{"formula": "TiNbSb", "sg": "Pnma", "xc": "r²SCAN", "orbital-resolved DOS at EF for Ti 3d (eV⁻¹ per Ti atom)": 0.92, "orbital-resolved DOS at EF for Nb 4d (eV⁻¹ per Nb atom)": 0.51, "orbital-resolved DOS at EF for Sb 5s (eV⁻¹ per Sb atom)": 0.015, "orbital-resolved DOS at EF for Sb 5p (eV⁻¹ per Sb atom)": 0.096}
{"formula": "NiAsO₂", "sg": "R-3m", "xc": "r2SCAN+U", "orbital-resolved DOS at EF for Ni 3d (eV⁻¹ per Ni atom)": 0.081, "orbital-resolved DOS at EF for As 4s (eV⁻¹ per As atom)": 0.14, "orbital-resolved DOS at EF for As 4p (eV⁻¹ per As atom)": 0.21, "orbital-resolved DOS at EF for O 2p (eV⁻¹ per O atom)": 0.19}